DFT results

crystal, case, theory, remark, result
C at the asymmetric 35.4° grain boundary (1 -4 1)/(-11 -4 5) (Σ27) in bcc Mo, "lowest-energy configuration from the search, coverage 1.58 nm⁻²", DFT (r2SCAN), not checked against measurements; the solute changed the boundary's structure, "E_seg relative to the most stable site in bulk Mo, averaged per solute atom (negative if bound) -2.84 eV"
a-InGaZnO₄ cooled at a rate of 270 × 10¹² K/s, "Zn atom (bonded to 4 O; 3.17 Å from the defect) at interstitial H (charge +1; as a hydroxyl; nearest metals In at 2.6 Å, In at 2.7 Å, In at 2.8 Å, Ga at 2.8 Å and Zn at 2.9 Å)", DFT (r2SCAN), "such values missed their lab check; a learned potential made the glass; includes a lasting rearrangement of the glass; the sign means little, as η is near 1", C_Q (e²qQ/h) of ⁶⁷Zn -18.2 MHz; EFG asymmetry parameter η 0.90
gas-phase reaction Fe(cod)(CO)3 → Fe(CO)3 + cod, "cod: 1,5-cyclooctadiene", ωB97M-V//PBE0-D3(BJ), "not checked against measurements; unsure, as CCSD(T) disagrees", bond dissociation enthalpy (BDE) at 298 K 185.5 kJ/mol; reaction free energy at 298 K and 1 bar 118 kJ/mol; reaction free energy at 500 K and 1 bar 71 kJ/mol; reaction free energy at 700 K and 1 bar 26 kJ/mol
water-induced splitting of the Si–N linkage of SiF₃-NHSiH₃ (a molecular model of silicon nitride) in aqueous media, "neat H₂O, associative path, 3 added explicit H₂O", r2SCAN-D4/SMD//B3LYP-D4, this method missed its lab check, ΔG of the product complex vs. separated reactants (25 °C) -53.4 kJ/mol
bond-breaking step that turns adsorbed CoH(PF₃) into adsorbed Co(PF₃) plus hydrogen adatom on Al/Co-terminated CoAl(110), -, optB88-vdW//rev-vdW-DF2, the same calculation in rev-vdW-DF2 missed its lab check; a ligand is bound by another atom than usual; the program warned about an electronic state, activation barrier relative to the adsorbed reactant 0.16 eV
bare Si(001)-2×1, "band of the symmetric Si-H stretch of SiH3 bonded to Sn (one mode per cell) at the reacting site after the step SiH4(g) → SiH3* + H* (at the two atoms of one dimer (bare Si and bare Sn)), lateral cell size 2.4 nm²", r2SCAN+rVV10, the product may have lower forms, harmonic vibrational wavenumber ν̃ 2198 cm^-1; anharmonic wavenumber estimated from a Morse potential 2120 cm^-1; harmonic wavenumber after deuteration (H → D) 1565 cm^-1
a single Si adatom on Cu(111), -, r2SCAN+rVV10, this method missed its lab check on barriers, "surface migration energy by the hopping mechanism, easiest direction 0.061 eV"
the gas-phase dissociation GeCl3(NMe2) → GeCl3 + NMe2, -, PBE0-D3(BJ)//ωB97X-D3(BJ), not checked against measurements, bond dissociation energy at 0 K 2.91 eV